{"compound": "amorphous ternary oxide containing indium and gallium in a mole ratio of 3 to 1", "system": "Ga atom (bonded to 4 O; 3.74 Å from the defect) at interstitial H (charge -1; as a hydroxyl; nearest metals In at 2.5 Å, In at 2.5 Å, In at 2.6 Å, In at 2.8 Å and In at 3.2 Å)", "method": "r²SCAN", "remark": "not checked against measurements; a learned potential made the glass; metals trap two of the electrons, and in HSE06 such forms are almost never as stable as charge +1; includes a lasting rearrangement of the glass; without the cell's charged background, about 0.2 eV higher per unit of positive charge; with the core hole its sign may differ", "Ga 1s BE shift (initial state only) vs. mean Ga BE of the defect-free film [eV]": -0.17, "initial-state Ga 1s core-level shift (CLS) from the same atom's binding energy in the pristine structure [eV]": 0.21}
{"compound": "a-In–Ga–Zn–O with cation ratio In:Ga:Zn = 2:3:1", "system": "Ga atom (with a share of the trapped electrons; neighbours O at 1.87, 1.87 and 1.88 Å; nearest metal Ga at 2.44 Å; 1.56 Å from the defect) at an O vacancy (charge 0; the missing O was bonded to 2 Ga and 1 Zn; nearest metals Ga at 1.6 Å, Ga at 1.7 Å, Zn at 2.7 Å, Ga at 3.4 Å and Zn at 3.5 Å)", "method": "r²SCAN", "remark": "not checked against measurements; a learned potential made the glass; with the core hole its sign may differ", "Ga 1s BE shift (initial state only) vs. mean Ga BE of the defect-free film [eV]": 0.17, "initial-state Ga 1s core-level shift (CLS) from the same atom's binding energy in the pristine structure [eV]": 0.13}